DFT results

trigonal Zr₂WMoS₈ in No. 156, under uniaxial strain of +1.5% in the [11̄00] direction, other dimensions fixed; PBE+D3(BJ); calculated energy band gap: 0.00 eV
monoclinic Li₂CdSiO₄ in No. 12, +2.4% equibiaxial strain in (001); DFT (PBE); calculated energy band gap: 2.22 eV